[r²SCAN+rVV10] rhombohedral PrLaTe₂ (space group No. 166): G = 23 GPa, Young's modulus (Y) = 62 GPa